First-principles data

| Compound | Symmetry | Theory | Structural energy difference relative to the C2/c form [meV per atom] |
|---|---|---|---|
| SiO2 | P6222 | LDA | 12.86 |